Formula; Case; Theory; Remark; Infrared band strength per cell for out-of-plane polarisation [km/mol]
amorphous SiO₂ with 4.1 OH/nm²; "band of the bend of CH bonded to two C and Ru (the 4th highest in wavenumber of 4 such; 6 modes per cell) at the reacting site before the step O-H* + O-Ru(C5H5)* → (O)2Ru* + CpH (earlier: RuCp2 binds at O-H and loses Cp as CpH), 1.5 nm² supercell"; GGA-PBEsol; "not checked against measurements; one small patch, and a learned potential made the glass"; 2.7